DFT results

1. KTlO2 in P63/mmc, on the lattice of KInO2: PBEsol (remark: doubtful) static relative permittivity 11.3